DFT results

We ran r²SCAN on V₄Mo₃ [R3̄m] and found that its near-Fermi-level density of states (DOS, window half-width ≈ 0.2 eV) is 0.867 states/eV per atom.
We ran HSE06 on TiGaSi [Cmcm] (at 6 GPa) and found that its near-Fermi-level density of states (DOS, window half-width ≈ 0.2 eV) is 0.323 states/eV per atom.
We ran HISS+SOC on ScHfAu₂ [Fm3̄m] and found that its near-Fermi-level density of states (DOS, window half-width ≈ 0.2 eV) is 0.522 states/eV per atom and its average vF is 5.657 10⁵ m/s.
We ran r²SCAN on VFeP [P6₃/mmc] and found that its near-Fermi-level density of states (DOS, window half-width ≈ 0.2 eV) is 1.025 states/eV per atom.
When body-centered cubic niobium is calculated with TPSS, the near-Fermi-level density of states (DOS, window half-width ≈ 0.2 eV) is 1.546 states/eV per atom and the average vF is 5.533 10⁵ m/s.
When Ta₂Nb₂GeSi [P4mm] is calculated with AM05, the near-Fermi-level density of states (DOS, window half-width ≈ 0.2 eV) is 0.493 states/eV per atom.
When NbIr3 [Pm-3m] is calculated with r²SCAN, the near-Fermi-level density of states (DOS, window half-width ≈ 0.2 eV) is 0.347 states/eV per atom, the average vF is 6.524 10⁵ m/s, the isotropic shear modulus μ (Hill approximation) is 217.7 GPa, the Hill Young's modulus EH is 538.3 GPa, the c11 is 560.1 GPa and the c12 is 230.7 GPa.
We ran r²SCAN on ordered W₀.₅Mo₀.₅ [Fd3̄m] and found that its near-Fermi-level density of states (DOS, window half-width ≈ 0.2 eV) is 0.486 states/eV per atom, its Drude plasma energy ħω_p averaged over directions is 7.489 eV, its ⟨ρλ⟩ (orientational average) is 8.236 10⁻¹⁶ Ω m² and its energy per atom referenced to the Cmmm structure is -2.57 meV/atom.